Simulation summary

CaMgZr2O6 [Pmn21] by DFT (r2SCAN) -> formation energy from the elements -3.5 eV atom⁻¹
PtS2F2 [C2/m], P = 4.5 GPa by r2SCAN+rVV10 -> density of electronic states g(E) within roughly 0.2 eV on either side of the Fermi level 0.404 states/eV per atom
Mg4Pt2GaSn [P-6m2], uniaxially strained by +0.5% along [1-100] by hybrid DFT (HSE06) -> density of electronic states g(E) within roughly 0.2 eV on either side of the Fermi level 0.145 states/eV per atom
SrTaB4 [P6/mmm] by hybrid DFT (HSE06) (remark: doubtful: it includes the strain energy of another functional's geometry) -> formation energy from the elements -0.4 eV atom⁻¹
C14 TaCo2 [P63/mmc], +4.5% uniaxial strain along [11-20] by EAM (force field) -> strain energy 13.72 meV/atom, stress along the uniaxial loading direction (positive for tension) 7.136 GPa
VCu [Pm-3m] by DFT (r2SCAN) -> mass per unit volume 7.526 g/cm³, mean NN distance 2.541 Å, cell parameter a 2.934 Å, ⟨d⟩ from the Cu site to its 8 NNs 2.541 Å
Pb2Ga2O5 [Immm], with the lattice vectors of Pb2Al2O5 by evGW0@PBEsol -> calculated band gap E_g 3.5 eV
Pd4Cu5 [C2/m] by DFT (r2SCAN) -> ⟨d⟩ from the Cu site to its 12 NNs 2.649 Å
Fe2Co3In [C2/m] by PBEsol+DMFT -> largest long-lived d-shell local moment in the paramagnetic state 2.257 μ_B, maximum equal-time d-shell moment 2.570 μ_B
Pb2AlNbO6 [Fm-3m] by PET-OMat-S (machine-learned potential) -> cell volume per atom 12 Å^3/atom
Ca2Ge3O8 [C2/m] by SevenNet-l3i5 (machine-learned potential) -> arithmetic mean of the Voigt and Reuss shear moduli 55.81 GPa, VRH Young's modulus 146.5 GPa, isotropic Poisson ratio (VRH) 0.312, polycrystalline longitudinal sound velocity 6.746 km s⁻¹, polycrystalline shear wave velocity 3.525 km s⁻¹, θ_D^el 511.2 K
CoPd2Ge4 [C2/m] by MACE-MPA-0 (machine-learned potential) -> arithmetic mean of the Voigt and Reuss shear moduli 41.15 GPa, VRH Young's modulus 109.3 GPa, isotropic Poisson ratio (VRH) 0.328, polycrystalline longitudinal sound velocity 4.420 km s⁻¹, polycrystalline shear wave velocity 2.238 km s⁻¹, θ_D^el 295.0 K